* zinc-blende CdTe: GGA-PBE G_Hill 13.40 GPa, VRH-averaged elastic modulus E 35.67 GPa, energy difference ΔE with respect to the wurtzite phase -4.13 meV/atom, Voigt-Reuss-Hill Poisson ratio ν_VRH 0.331, speed of sound (longitudinal, polycrystalline) 3.105 km s⁻¹ [observed: shear modulus 14 GPa (polycrystal, 298 K), Young's modulus 36.5 GPa (polycrystal, 298 K, hot-pressed), Poisson's ratio 0.4, longitudinal speed of sound 3.08 km/s]